Calculated properties

Zn2SiGeP2Sb2 in #1, 1/1 SL | r2SCAN meta-GGA (remark: doubtful) | electron effective mass m* 0.34 mₑ
ZrTiIr6 in #225, 1/1 SL | DFT (PBEsol) | density of states within about 0.4 eV of the Fermi energy 0.729 states/eV per atom
SnSiC in #119 | HSE06 hybrid DFT | computed energy gap 0.00 eV
Sr2FeCuO4 in #38, 1/1 SL | DFT (PBEsol) | magnetic moment per atom 0.41 μ_B/atom
Y2Pt4PbGe in #164, 1/1 SL | PET-OMat-S (machine-learned potential) | Voigt–Reuss–Hill shear modulus 30.47 GPa | Young's modulus E in the Hill approximation 84.09 GPa | highest Γ-point phonon frequency of the simulation cell 159.0 cm⁻¹ | ν_VRH 0.380 | polycrystalline P-wave velocity 3.528 km s⁻¹ | polycrystalline transverse sound velocity 1.553 km s⁻¹
SrCaGe2O6 in #51, 2/2 SL | MACE-MPA-0 (machine-learned potential) | mean atomic volume 11.2 Å³ per atom
EuZnSi in #194 | DFT (PBEsol) | magnetic moment per atom 2.33 μ_B/atom
YLuBiO2 in Cmmm, 1 + 1 superlattice | HSE06 hybrid DFT | computed energy gap 0.00 eV